First-principles data

Within hybrid DFT (HSE06), K2Ge(OH)6 (space group R-3) is found to have a calculated least direct gap of 6.35 eV.

The (11-1) surface of V5Pt (space group C2/m) was studied in DFT (r2SCAN), where its surface energy equals 2.9 J/m2.